DFT results

Crystal & Space group & Theory & Volume [Å³/atom] \\
\hline
RbCdHfF7 & Cmcm & r2SCAN+rVV10 & 15.8 \\